compound, functional, remark, result
interstitial H in non-crystalline In-Sn oxide of metal ratio In:Sn = 5:1, DD-PBE0, "a learned potential made the glass; not checked against measurements; leaves out levels buried in the valence band; some of its traps are shallow in r2SCAN, and may ionise in a larger cell", "standard deviation over sites of the filled Kohn-Sham defect level (charge -1, as a hydroxyl beside two trapped electrons) 0.29 eV"
oxygen vacancy in amorphous In–Sn–Zn–O (In:Sn:Zn = 4:1:1), HISS, "a learned potential made the glass; leaves out levels buried in the valence band; some of its traps are shallow in r2SCAN, and may ionise in a larger cell", standard deviation over sites of the filled Kohn-Sham defect level (charge 0) 0.50 eV
oxygen vacancy in amorphous indium–magnesium oxide (In:Mg atomic ratio 5:1), HISS, "a learned potential made the glass; leaves out levels buried in the valence band; some of its traps are shallow in r2SCAN, and may ionise in a larger cell", standard deviation over sites of the filled Kohn-Sham defect level (charge 0) 0.45 eV
oxygen vacancy in amorphous indium–germanium oxide (In:Ge atomic ratio 5:1), DD-PBE0, "a learned potential made the glass; leaves out levels buried in the valence band; some of its traps are shallow in r2SCAN, and may ionise in a larger cell", standard deviation over sites of the filled Kohn-Sham defect level (charge 0) 0.50 eV